Simulation summary

We ran PET-OMAD-S+D3(BJ) (machine-learned potential) on CaZnSiGeN4 in I-4 (+2% biaxial strain in the (001) plane) and found that its volume is 11.5 Å³ per atom.